PET-OMat-S (machine-learned potential) predicts that GaAlTl4La6 (space group C2/m) has a volume of 30.3 Å³/atom.